Q: What does r²SCAN+rVV10//rev-vdW-DF2 give for SiH(ads) on Ir(211) (remark: the same calculation in rev-vdW-DF2 missed its lab check)?
A: The formation energy (against SiH4(g) and H2(g)) is -3.22 eV.

Task: estimate the rev-vdW-DF2 result for CH3CH(CH3)NCH adsorbed on Al/Ni-terminated NiAl(110) (remark: this method missed its lab check).
Answer: formation energy (against CH4(g), NH3(g) and H2(g)) 3.10 eV

Task: estimate the r²SCAN result for interstitial O in amorphous In-Ga oxide (In:Ga = 1:2) (at a site where it rests at charge 0 as a peroxide ion, with O bonded to Ga at 1.91 Å, Ga at 1.94 Å, and O bonded to Ga at 1.99 Å, Ga at 2.03 Å, Fermi level at the conduction band minimum, against ½O2) (remark: a learned potential made the glass; not checked against measurements, and a related check on crystals missed; one site in one model).
Answer: formation energy (charge 0) 0.88 eV and formation energy (charge -2) -0.82 eV

Q: What does HSE give for holes self-trapped as a peroxide in the +2 charge state in amorphous indium gallium oxide (In:Ga atomic ratio 3:1) (within a few Å of an O site at the valence band maximum, originally coordinated to three In atoms at 2.05, 2.14 and 2.19 Å, Fermi level at the CBM, referenced to the defect-free film) (remark: a learned potential made the glass; not checked against measurements, and a related check on crystals missed; one site in one model)?
A: The formation energy (charge +2) is 2.10 eV.

Task: estimate the optB88-vdW//rev-vdW-DF2 result for the Mo(C$_{6}$H$_{6}$) adsorbate on the Si termination of hexagonal MoSi$_{2}$(10$\bar{1}$1) (remark: the same calculation in rev-vdW-DF2 missed its lab check).
Answer: formation energy (against Mo(s), CH4(g) and H2(g)) 4.99 eV

Q: What does DD-PBE0 give for one F atom replacing one O atom in amorphous In-Ga-Zn oxide (In:Ga:Zn atomic ratio 5:1:3) (O site originally coordinated by Zn (2.10 Å) and three In (2.10, 2.12, 2.33 Å), E$_{F}$ at the CBM, referenced to ½F$_{2}$ and ½O$_{2}$) (remark: a learned potential made the glass; not checked against measurements; one site in one model; the ion has left its site, so it's more like an interstitial near a neutral vacancy)?
A: The formation energy (charge -1) is 0.19 eV.

Q: What does HISS give for a vacant Si site near the SiO$_{2}$/Si(001) interface (structural model 3) (distance to interface 2: 2.0 Å, within Si, site coordination: 4 Si, Fermi level: Si VBM, reference phase: Si) (remark: one site in one model; not checked against measurements)?
A: The formation energy (charge +1) is 3.98 eV.

Q: What does HISS give for near-interface O vacancy in GeO$_{2}$/Ge(001) (0.8 Å into the Ge from interface 2, at a site bonded to 2 Ge, Fermi level at the VBM of Ge, against O2 molecules) (remark: one site in one model; not converged with the cell's size; not checked against measurements)?
A: The formation energy (charge -1) is 4.42 eV and the formation energy (charge -2) is 5.66 eV.

Q: What does HSE give for the F dopant at the O site of amorphous In-Zn-O with cation ratio In:Zn = 5:1 (n-type limit (E$_{F}$ at the CBM), chemical potentials set by ½F$_{2}$ and ½O$_{2}$, original first shell of the O site: Zn at 1.93 Å, In at 2.10 and 2.14 Å) (remark: a learned potential made the glass; not checked against measurements; one site in one model; the ion has left its site, so it's more like an interstitial near a neutral vacancy; includes a lasting rearrangement of the glass)?
A: The formation energy (charge -1) is 0.45 eV.

Q: What does HISS give for V_O near the a-Al$_{2}$O$_{3}$/a-InGaZnO$_{4}$ interface (interface 2, depth 5.1 Å into a-Al$_{2}$O$_{3}$, first shell of 3 Al, Fermi energy at the a-InGaZnO$_{4}$ VBM, molecular O$_{2}$ as reference) (remark: one site in one model; includes a wider rearrangement of the stack; not converged with the cell's size; a lower structure may be missing; not checked against measurements)?
A: The formation energy (charge +2) is -2.84 eV.

Task: estimate the rev-vdW-DF2 result for Ru(C2H4)Cl(CO)3 adsorbed on Ru(0001) (remark: this method missed its lab check; a ligand is bound by another atom than usual; some starts fell apart, so it may be short-lived).
Answer: formation energy (against Ru(s), CH4(g), H2O(g), HCl(g) and H2(g)) 3.48 eV

Task: estimate the DD-PBE0 result for one F atom replacing one O atom in amorphous In-Ga-Zn oxide (In:Ga:Zn atomic ratio 3:1:1) (O site originally coordinated by Ga (1.87 Å) and three In (2.18, 2.25, 2.30 Å), E$_{F}$ at the CBM, referenced to ½F$_{2}$ and ½O$_{2}$) (remark: a learned potential made the glass; not checked against measurements; one site in one model).
Answer: formation energy (charge +1) -0.36 eV